formula & space group & system & theory & remark & result \\
\hline
the aqueous cleavage of the Si-H bond of SiH2(GeH3)-H (a cluster model of SiGe) by NH2O⁻ & - & 3 further explicit waters, etchant at 1 mol/L, associative path & r2SCAN-D4/SMD//B3LYP-D4 & this method missed its lab check; the vibrations don't confirm a saddle & Gibbs energy of the first transition state relative to the separated reactants (Si-O forms, 25 °C) 30.2 kJ/mol \\
near-interfacial V_O defect with one N atom added, a-Al₂O₃ on a-InGaZnO₄ & - & distance from interface 2 into the amorphous InGaZnO₄: 6.6 Å & HSE06 & one site in one model; the defect moves or rebonds away from this site & net spin moment (charge state +4) 1 μB; length of the N atom's shortest bond, to O (charge state +4) 1.334 Å; intrinsic atomic orbital (IAO) charge of the N atom (charge state +4) -0.01 e; largest Hirshfeld spin of one atom, on N (charge state +4) 0.50 μB \\
one Au adatom on free-standing monolayer 1H-MoS₂ with two S vacancies, one per face at the closest possible separation, under 4% biaxial tensile strain & - & in its adsorbed configuration & r2SCAN+rVV10 & this method missed its lab check & distance from the sheet's mid-plane 1.95 Å \\
tantalum(III) nitride (TaN) & P6̄m2 & brittle cleavage parallel to the (011̄2) crystallographic plane, WC prototype, cleavage through the 0.42 Å interlayer gap, complementary N and Ta terminations & r2SCAN & r2SCAN probably overstates the clean faces' magnetism & traction (at a rigid opening of 0.15 Å) 40.6 GPa; traction (at a rigid opening of 0.3 Å) 62.4 GPa; traction (at a rigid opening of 0.45 Å) 71.3 GPa; traction (at a rigid opening of 0.52 Å) 72.2 GPa; traction (at a rigid opening of 0.6 Å) 71.3 GPa; traction (at a rigid opening of 0.8 Å) 62.9 GPa \\
gas-phase ion-pair formation e⁻ + BMe2(SiMe3) → BMe(SiMe3)⁺ + CH3⁻ + e⁻ & - & - & CCSD(T)//ωB97X-D3(BJ) & not checked against measurements & thermochemical threshold energy at 0 K 10.15 eV \\
GaSb & F-43m & in uniaxial strain normal to (111), lateral lattice held & PBEsol & not checked against measurements & ideal strength in uniaxial strain (first peak of the true stress) 9.55 GPa; engineering tensile strain at the peak stress 16.5 % \\
amorphous Ga₂O₃ & - & O atom (bonded to 4 Ga; 2.72 Å from the defect) at interstitial H (charge -1; as H on metal; nearest metals Ga at 1.6 Å, Ga at 2.0 Å, Ga at 2.7 Å, Ga at 2.9 Å and Ga at 2.9 Å) & LAK on r2SCAN geometries & such values missed their lab check; a learned potential made the glass; usually not the lowest form at this charge & quadrupole coupling C_Q of ¹⁷O 2.74 MHz \\
a-La₂Hf₂O₇ & - & reaction La-O + HCl → La-Cl + H-O of one molecule with one La-O bond, one 2.55 Å bond taken as typical, La (attacked, 8 O neighbours) and O (leaving, 1 Hf and 3 La neighbours at 101°, 111° and 115° to the bond), once reacted & r2SCAN+rVV10 & a learned potential made the glass; other bonds change too; the molecule falls apart with no barrier; the attacked bond doesn't fully break & distance from the attacked La to the leaving O 2.66 Å; distance from the attacked La to the molecule's Cl 3.14 Å; distance from the molecule's Cl to the transferred H 2.93 Å; distance from the leaving O to the transferred H 0.98 Å \\
gaseous BiF3 & - & name: bismuth trifluoride & binary-encounter-Bethe (BEB) theory on G0W0 levels//ωB97X-D3(BJ) & not checked against measurements & total electron-impact ionization cross section at 200 eV 6.54 Å²; total electron-impact ionization cross section at 500 eV 4.21 Å²; total electron-impact ionization cross section at 1000 eV 2.65 Å² \\
ligand-exchange intermediate for Nb(CH₃)₃F₂(g) + Al(CH₃)₃(g) → Nb(CH₃)₄F(g) + Al(CH₃)₂F(g) & - & singlet spin state, old bonds retained alongside the new & ωB97M-V//ωB97X-D3(BJ) & not checked against measurements & enthalpy at 298 K relative to the separated reactants -52.1 kJ/mol \\
clean anatase TiO₂(001) & - & etch step CH3Cl(g) → CH3 (on 1 O) + Cl (on 1 Ti), with the surface's Ti-O parted (CH3Cl breaking its C-Cl bond), simulation cell with a 1.28 nm² cross-section parallel to the surface & ωB97M-V//r2SCAN+rVV10 & not checked against measurements; the surface is metastable, as it has a lower form & activation barrier (from the adsorbed state) 0.99 eV; transition-state energy (relative to the separated reactants) 0.40 eV; reverse barrier 1.85 eV \\
otherwise H-terminated Ge(110) & - & reaction Si(SiH3)4(g) → Si(SiH3)3* + SiH3* (dissociative adsorption) at two bonded surface atoms (bare Ge and bare Ge), cell cross-section 1.36 nm² parallel to the surface & r2SCAN+rVV10 & - & Si-Ge distance at the transition state (a bond that the reaction forms, shorter of two) 2.47 Å; Si-Ge distance at the transition state (a bond that the reaction forms, longer of two) 2.76 Å; Si-Si distance at the transition state (a bond that the reaction breaks) 2.60 Å; lower bound on the transition state's imaginary frequency 372 cm-1 \\
a-InGaZnO (In:Ga:Zn = 5:1:3) & - & In atom (bonded to 6 O; 3.64 Å from the defect) at an O vacancy with one H 3.7 Å away (charge +1; as H on metal; the missing O was bonded to 3 In and 1 Zn; the metals nearest to the vacant site are Zn at 1.6 Å, In at 2.1 Å, In at 2.6 Å, Zn at 3.0 Å and In at 3.0 Å) & r2SCAN & not checked against measurements; a learned potential made the glass; without the cell's charged background, about 0.2 eV higher per unit of positive charge; with the core hole its sign may differ & initial-state In 1s binding-energy shift (relative to its element's mean in the defect-free film) 0.09 eV; initial-state In 1s binding-energy shift (relative to the same atom without the defect) -0.02 eV \\
a-In₂O₃ with interstitial O & - & site hosting a peroxo group at defect charge 0, one O bound to two In (2.15, 2.40 Å) and the other to three In (2.20, 2.23, 2.26 Å) & r2SCAN & a learned potential made the glass; not checked against measurements, and a related check on crystals missed; one site in one model & transition level above valence band (0/-2) 0.33 eV \\
ZrN & Fm-3m & K migration by the vacancy mechanism, on Zr's site, paired with a vacancy of Zr & RPBE on r2SCAN geometries & not checked against measurements & solute-vacancy binding energy (positive if they attract) 0.04 eV \\
a-InGaZnO (In:Ga:Zn = 2:1:3) & - & Zn atom (bonded to 4 O at 1.90 to 2.00 Å), defect-free quenched configuration #6 & r2SCAN & such values missed their lab check; a learned potential made the glass & quadrupole coupling C_Q of ⁶⁷Zn -19.3 MHz; field-gradient asymmetry η 0.64 \\
β-Si₃N₄(0001) (NH₂: 6.0 nm⁻², NH: 6.0 nm⁻²) & - & band of the N-H stretch of weakly hydrogen-bonded NH bonded to two Si (one mode per cell) at the reacting site before the step N-H* + N-HfCl3* → (N)2HfCl2* + HCl (earlier: HfCl4 binds at N-H and loses Cl as HCl), cell covering 1.5 square nanometres & r2SCAN+rVV10 & such values missed their lab check in r2SCAN+rVV10 & harmonic wavenumber 3493 cm-1; harmonic wavenumber with D in place of H 2553 cm-1 \\
Al diffusion along the symmetric tilt grain boundary of hcp Ru with boundary plane (202̄1) and tilt axis [12̄10] & - & - & r2SCAN & this method missed its lab check & segregation energy from its most stable site in bulk Ru (negative if bound) -0.61 eV \\
zinc blende GeSi & - & Mn on the Si site (MnSi), an ordered alloy, charge 0, spin 3/2, about C3v symmetry, nucleus: Si with 4 Ge at 2.38 to 2.40 Å, 3.92 Å from the atom with the most spin, mean of 3 alike & PBEsol on HSE06 geometries & may be spin-contaminated; sensitive to the k-mesh; the isotropic part lacks core polarization & isotropic ²⁹Si hyperfine coupling a -5.54 MHz; axial ²⁹Si hyperfine coupling b (A∥ = a + 2b) -0.30 MHz \\
ScAl & Pm-3m & Ir migration by the vacancy mechanism, on Al's site, paired with a vacancy of Al & optB86b-vdW on r2SCAN geometries & not checked against measurements; the whole cell distorts, so it may depend on the cell's size; an upper bound; activation energies built on it missed their lab check & migration barrier (in all three dimensions) 2.62 eV; top of the highest hop in which the guest moves (above the lowest guest-vacancy pair) 2.57 eV \\
a-InGaZnO (In:Ga:Zn = 3:1:2) & - & nearest metal to an H on metal at an O vacancy holding one H (charge -1; with two electrons trapped on metals) & r2SCAN & such values missed their lab check; a learned potential made the glass; most sites may ionize in a larger cell; most sites are probably less stable than at charge +1 & size of the quadrupole coupling C_Q of ⁶⁷Zn (mean over 9 sites where that is Zn) 19.8 MHz; size of the quadrupole coupling C_Q of ⁶⁷Zn (lowest of 9 sites where that is Zn) 9.1 MHz; size of the quadrupole coupling C_Q of ⁶⁷Zn (highest of 9 sites where that is Zn) 27.1 MHz; scatter (1σ) of the size of the quadrupole coupling C_Q of ⁶⁷Zn (over 9 sites where that is Zn) 6.0 MHz; size of the quadrupole coupling C_Q of ⁷¹Ga (mean over 4 sites where that is Ga) 24.4 MHz; size of the quadrupole coupling C_Q of ⁷¹Ga (lowest of 4 sites where that is Ga) 21.0 MHz \\
amorphous Ga-Zn oxide (Ga:Zn = 5:1) & - & Ga atom (bonded to 4 O; 3.96 Å from the defect) at an O vacancy holding one H (charge +1; as H on metal; the missing O was bonded to 3 Ga; nearest metals Ga at 1.8 Å, Ga at 2.3 Å, Ga at 3.1 Å, Zn at 3.1 Å and Ga at 3.5 Å) & LAK on r2SCAN geometries & such values missed their lab check; a learned potential made the glass; the sign means little, as η is near 1 & quadrupole coupling C_Q of ⁷¹Ga 19.4 MHz \\
amorphous indium gallium oxide with an atomic In:Ga ratio of 3:1 & - & O atom (bonded to 3 In; 2.87 Å from the defect) at interstitial H (charge +1; as a hydroxyl; nearest metals In at 2.6 Å, In at 2.6 Å, In at 2.6 Å, In at 2.8 Å and In at 3.2 Å) & LAK on r2SCAN geometries & such values missed their lab check; a learned potential made the glass; includes a lasting rearrangement of the glass & quadrupole coupling C_Q of ¹⁷O 4.35 MHz \\
Ga-doped polar orthorhombic ZrO₂ (Pca2₁) with Ga on 12.5% of cation sites and charge-compensating vacancies on 3.12% of O sites & - & +2% biaxial strain relative to the polar phase's (111) plane, lowest-energy orientation for this phase, one Zr₂₈Ga₄O₆₂ SQS cell & HSE06 on r2SCAN+rVV10 geometries & not checked against measurements; the polar phase is strongly distorted; the best-oriented polar phase is strongly distorted & highest filled level relative to the polar Pca21 film's (aligned at the anions) 0.01 eV; lowest empty level relative to the polar Pca21 film's (aligned at the anions) 0.01 eV \\
(2×1) phase of Cl-covered Si(001) & - & band of the antisymmetric deformation of GeH3 bonded to Ge (2 modes per cell) at the reacting site after the step GeH4(g) + Cl* → GeH3* + HCl(g) (at a surface Ge atom next to Si), cell covering 2.4 square nanometres & r2SCAN+rVV10 & not checked against measurements; the product may have lower forms & infrared intensity (per cell, field normal to the surface) 0.3 km/mol \\
low quartz (silicon(IV) oxide) & - & Li–Ge defect pair (Liᵢ–Ge_Si), lowest formation energy configuration for each q & DD-r2SCAN & not checked against measurements & relaxation volume (charge -1, Fermi level at the valence band top) 37.8 Å³; relaxation volume (charge -1, Fermi level at the conduction band bottom) 17.1 Å³; slope of the formation energy with tensile biaxial strain in the (001) plane (charge -1, Fermi level at the valence band top) -186 meV/%; slope of the formation energy with tensile strain under uniaxial stress along [100] (charge -1, Fermi level at the valence band top, minimum over orientations) -107 meV/%; slope of the formation energy with tensile strain under uniaxial stress along [100] (charge -1, Fermi level at the valence band top, maximum over orientations) -27 meV/% \\
gaseous Mg(iPr)2 & - & name: diisopropylmagnesium & r2SCAN-D4//ωB97X-D3(BJ) & not checked against measurements & vertical ionization energy 7.07 eV; adiabatic ionization energy 6.69 eV; adiabatic electron affinity 0.45 eV; anion vertical detachment energy 0.82 eV \\
SrTiO₃(001) (tetragonal, SrO-terminated), starting from the bare surface, with 5.0 O per square nanometre exchanged for 2 Cl apiece & - & removal of one surface atom as TiCl4(g), simulation cell with a 1.21 nm² cross-section parallel to the surface & rev-vdW-DF2//r2SCAN+rVV10 & not checked against measurements; a rebuilt layer, which a real surface needn't reach; an upper bound & removal energy (at the easiest site found, with any ligands taken from the surface) 6.90 eV \\
Langmuir–Hinshelwood step acac(a) + H₂O(a) → Hacac(a) + OH(a) over Ir(100) & - & Hacac: acetylacetone (enol), acac: acetylacetonate & rev-vdW-DF2 & - & O-H distance in the transition state (breaking bond) 1.16 Å; O-H distance in the transition state (forming bond) 1.32 Å; magnitude of the transition state's imaginary frequency (rigid slab) 661 cm-1; net Bader charge on the adsorbate in the transition state -0.97 e; zero-point correction to the forward barrier -0.11 eV \\
water attack on cluster-modeled WO₃ (WO₂(OH)-OWO₂OH) with W-O bond rupture in aqueous solution & - & pure-water hydrolysis, 2 explicit water molecules added & ωB97M-V/SMD//B3LYP-D4 & this method missed its lab check; rough, as its top isn't a saddle; the metal has fewer neighbors than in many solids, so may react far more easily than its film; the metal may hold too few waters; ωB97M-V's barriers on metals are below measured ones; forms with a further bridge, which can be much lower, were left out & Gibbs energy barrier at 25 °C (largest rise from the reactants or any minimum reached first) 24.0 kJ/mol; log10 of the Eyring rate per bond in s⁻¹ (25 °C, in pure water) 8.6 \\
hafnium zirconate (HfZrO₄) & Pc & H–W defect pair (Hᵢ–W_Hf), polar orthorhombic phase, Hf and Zr in alternate (001) planes, charge 0, spin 1/2, about C1 symmetry, nucleus: H with 1 W at 1.65 Å and 1 Zr at 2.39 Å, part of the defect, 1.65 Å from the atom with the most spin & r2SCAN on HSE06 geometries & - & isotropic ¹H hyperfine coupling a -61.1 MHz; axial ¹H hyperfine coupling b (A∥ = a + 2b) 9.68 MHz; net spin on the atom (in its Voronoi cell) -0.014 electrons \\
CH₂CHCH₂* + O* → CH₂CHCH* + OH* on Pt(111) & - & - & harmonic transition-state theory on r2SCAN+rVV10//rev-vdW-DF2 & the same calculation in rev-vdW-DF2 missed its lab check on barriers & log10 of the forward rate constant in s⁻¹ (200 °C, per site at unit coverages) -2.8; log10 of the forward rate constant in s⁻¹ (300 °C, per site at unit coverages) 0.1; log10 of the forward rate constant in s⁻¹ (400 °C, per site at unit coverages) 2.1; log10 of the backward rate constant in s⁻¹ (300 °C, per site at unit coverages) 1.2 \\